compound  symmetry  system  functional  remark  result
orthorhombic Ba2O4Si  #62  substitutional iron impurity at the silicon site (FeSi), 1 out of 4  r²SCAN  doubtful  calculated widest gap near the Fermi level 1.034 eV
CdGa4Sb4S  R3m  (11-20) surface, 8.6 Å film  HSE06  -  ionization energy 5.13 eV
VCr2Rh5  I4/mmm  -  r²SCAN  doubtful  magnetic moment 0.41 μB per atom
CdHg2Te4Zn  #8  -  PBEsol  -  mean distance from Cd to its 4 nearest neighbours 2.825 Å; mean distance from Zn to its 4 nearest neighbours 2.669 Å
Cu2GaMnSe4  #121  neutral copper-site vacancy (VCu), 32 atoms per supercell  PBEsol  -  density of states within about 0.4 eV of the Fermi level 0.385 states/eV per atom; spin polarisation near the Fermi level 71.09 %; net spin moment of the cell 15 μB; largest spin moment on one atom 3.741 μB
Ga6La2Ni  #225  (110) slab, 6.2-Å-thick slab  r²SCAN  -  work function 3.84 eV
CaIn2Te4  #97  -  r²SCAN  -  calculated band gap 1.04 eV
CIrV2  -  (11-20) surface slab, ~7 Å thick, indexed on the ordered crystal's axes, outermost Ir replaced by Ru  PBEsol  -  mean distance to the nearest neighbour 2.089 Å; height between the outermost atoms 5.827 Å; distance from a replaced site to the nearest atom of the rest of the film 2.383 Å
Au4In5Sn3  #8  substitutional cadmium impurity at the indium site (CdIn) (site 3 of 5), 1 out of 15  r²SCAN  -  density of states within about 0.4 eV of the Fermi level 0.319 states/eV per atom
Ag3Cu  P4/nmm  (100) surface, 7.1 Å film  r²SCAN  -  work function 4.16 eV
N2Si3Ti6  #12  -  PET-MAD-S 1.6 (machine-learned potential)  -  bulk modulus 143 GPa
BaO12Sr3Zr4  #6  neutral oxygen-site vacancy (VO) (site 3 of 8), 40 atoms per supercell  HSE06  -  calculated widest gap near the Fermi level 3.742 eV; calculated gap between filled and empty levels 1.325 eV
Pt4SSe9V  #156  substitutional tellurium impurity at the selenium site (Te_{Se}) (site 8 of 9), 1 out of 27  rVV10  doubtful: the cells may differ in a second way, such as a distortion that only some of them made, so their differences needn't come from the stated change  substitution energy 0.22 eV
L12 AuCu3  #221  substitutional gallium impurity at the copper site (GaCu), 1 out of 24  HSE06  -  substitution energy -0.32 eV
Br2ClY  #12  nanosheet, 1-layer-thick film  optPBE-vdW  -  ionization energy 7.74 eV
Mo2O8W  #164  nanosheet, 1-layer-thick film  LDA  -  density of states within about 0.2 eV of the Fermi level 0.243 states/eV per atom
La3Pd  Cmcm  neutral La-on-Pd antisite, 24-atom cell  r²SCAN  -  density of states within about 0.4 eV of the Fermi level 1.229 states/eV per atom
YSi2  P6/mmm  Ca substituting for Y, 1 in 8  MS-B86bl  -  density of states within about 0.4 eV of the Fermi level 0.520 states/eV per atom
BaO32PbTa15  #146  -  LAK  -  density of states within about 0.4 eV of the Fermi level 0.167 states/eV per atom
As3AuLa2Rh4  #115  neutral antisite lanthanum on the rhodium sublattice (LaRh) (site 2 of 3), 30 atoms per supercell  r²SCAN  -  mean outward shift of the defect site's first shell of neighbours 0.329 Å; largest shift of a host atom 0.449 Å
In4La2MgZn3  #21  substitutional silver impurity at the indium site (AgIn) (site 2 of 3), 1 out of 12  HSE06  -  substitution energy 0.38 eV
Fe4Pt5Ni  P4/mmm  (110) surface, 7.6 Å film  r²SCAN  -  calculated band gap 0.00 eV
Ir3Zn  #44  -  LDA  -  density of states within about 0.2 eV of the Fermi level 0.486 states/eV per atom; mean Fermi velocity 5.302 10⁵ m/s
GaTeSiAs  P3m1  sheet, 1 layer  GAM  doubtful  ionization energy 5.26 eV
InP  -  (100) surface slab, about 14 Å thick, with nitrogen in place of the outermost phosphorus  PBEsol  -  electron affinity 4.68 eV
Ir6RhV  #123  substitutional manganese impurity at the iridium site (Mn_{Ir}) (next to 8 Ir and 4 Rh), 1 out of 24  PBEsol+DMFT  -  largest lasting moment of a d shell in the paramagnet 3.149 μB; largest instantaneous moment of a d shell 3.430 μB
Al2Te5  C2/m  Ge substituting for Al, 1 in 10  r2SCAN+D3(BJ)  -  calculated widest gap near the Fermi level 0.629 eV; calculated gap between filled and empty levels 0.156 eV
Cu2O4Y  #88  -  BLYP  doubtful: the run may have ended in a false, metastable or unconverged electronic or spin state  density of states within about 0.4 eV of the Fermi level 0.469 states/eV per atom; largest spin moment on one atom 0.000 μB
Ba2LaNbO6  #12  substitutional lead impurity at the niobium site (PbNb), 1 out of 4  PBEsol  -  net spin moment of the cell 1 μB; largest spin moment on one atom 0.118 μB
Nb3TiC2Ge2  P3m1  neutral C interstitial, 32-atom cell, from the pure elements  MACE-MPA-0 (machine-learned potential)  -  formation energy 1.32 eV
As6BrCa4ClO24Pb6  #147  -  HISS  -  volume 15.4 Å³ per atom
Au2BiCu2Sn3  #156  -  r²SCAN  -  formation energy -0.03 eV per atom